First-principles data

| Compound | Space group | Case | Method | Remark | Result |
|---|---|---|---|---|---|
| isolated Ir adatom at the A-type step (square microfacet) of Cu(111) | - | - | transition-state theory on PBEsol with r2SCAN+rVV10's prefactor | the same calculation in r2SCAN+rVV10 missed its lab check on barriers; the adatom is metastable, as it's lower once it enters or rearranges the surface | hop frequency per pathway for crossing the descending step at 25 °C 5.9e-13 s⁻¹; hop frequency per pathway for crossing the descending step at 100 °C 5.4e-08 s⁻¹; hop frequency per pathway for crossing the descending step at 250 °C 0.024 s⁻¹; hop frequency per pathway for crossing the descending step at 400 °C 33 s⁻¹ |
| Si(111), with one H on each top Si atom | - | N atom (in N2, which has no bond to the surface; bonded to N; one of 2 alike) of reacted N2O (split into N2 (with no bond to the surface) and O (on Si)), coverage 0.87 per nm² | r2SCAN ΔSCF on r2SCAN+rVV10 geometries | not checked against measurements; other products may be lower; less sure, as electrons probably drifted into a level that the hole pulls down; a charge-transfer final state, so the main line may lie higher | chemical shift ΔE_b of the nitrogen 1s binding energy relative to nitrogen bonded to nitrogen in N2O vapour -2.34 eV; N 1s binding-energy shift due to final-state effects (relative to N bonded to N in N2O gas) -2.38 eV |
| hydroxylated m-ZrO2(-111) with 4.5 bridging OH/nm² | - | reaction Mo(C6H6)2 → Mo(C6H6)* + C6H6, 1.33 nm² supercell | rev-vdW-DF2//r2SCAN+rVV10 | r2SCAN+rVV10 missed its lab check on barriers; a lower path may exist; a structure isn't fully relaxed; from a constrained structure, not a true saddle | ΔE_TS (vs. separated reactants) 1.44 eV |
| bare Ru(0001) surface | - | reaction RuCpEt(CO)2 → C9H9O2Ru* + H* (by C-H scission; RuCpEt(CO)2 = dicarbonyl(cyclopentadienyl)(ethyl)ruthenium) at a full inhibitor layer of bis(dimethylamino)dimethylsilane (bound by SiMe2(NMe2)2 → SiC6H17N2* + ½ H2; 1.9 per nm²), 1.57 nm² supercell | r2SCAN+rVV10 | an unconfirmed saddle; the inhibitors move aside, over an unknown barrier | partial charge of the reacting Ru atom at the transition state from Bader analysis 0.06 e; partial charge of the reacting C atom at the transition state from Bader analysis -0.27 e; partial charge of the reacting H atom at the transition state from Bader analysis -0.03 e |
| amorphous Al2O3 film surface with an areal OH density of 7.2/nm² | - | Mo(CO)6 adsorbed on a full inhibitor layer of HCOOH (bound by HCOOH + OH* → CHO2* + H2O; 4.5 per nm²), A = 1.11 nm², P = 10 Pa | transition-state theory on rev-vdW-DF2//r2SCAN+rVV10 | not checked against measurements; one patch of a glass that a learned potential made; the slab has a lower form; with estimated vibrations | log10 of the equilibrium fractional coverage by the intact molecule at 250 °C, ignoring reactions -9.3 |
| BH2F adsorbed on Rh(211) | - | - | detailed balance with unit sticking on optB88-vdW//rev-vdW-DF2 | the same calculation in rev-vdW-DF2 missed its lab check on binding energies; some starts fell apart, so it may be short-lived | log₁₀ of the desorption rate coefficient in s⁻¹ at 200 °C -4.5; log₁₀ of the desorption rate coefficient in s⁻¹ at 300 °C -0.9; log₁₀ of the desorption rate coefficient in s⁻¹ at 400 °C 1.6 |
| Al atom inserted into amorphous AlN | - | charge 0 e, most stable site in each amorphous cell, cell-averaged | r2SCAN+rVV10 on r2SCAN geometries | not checked against measurements; a learned potential made the glass; charge or spin leaves the guest in some cells; an electronic state is unsure | solution energy with bulk aluminum as the reference state 0.87 eV; solution energy referenced to the isolated Al atom -2.87 eV |
| HfO2 | Pca2_1 | hafnium–oxygen divacancy (VHf–VO), ground-state configuration in each charge state | r²SCAN | not checked against measurements | E(-2/-3) - E_VBM 4.27 eV; ∂(ε(-2/-3) − E_VBM)/∂P 6 meV/GPa; pressure derivative of the (-2/-3) level depth below the conduction-band minimum 5 meV/GPa |